Simulation summary

Task: estimate the optB88-vdW//rev-vdW-DF2 result for the dissociation of adsorbed CH3NCH(O)O into adsorbed CH3NCHO and O on Cu(111) (remark: not checked against measurements).
Answer: reaction energy for separately adsorbed reactants and products -1.18 eV

Task: estimate the RPBE//rev-vdW-DF2 result for the reaction SiHBr2* → SiHBr* + Br* on Si-terminated tetragonal WSi2(112) (remark: not checked against measurements; the surface itself rearranges).
Answer: reaction energy for separately adsorbed reactants and products -0.38 eV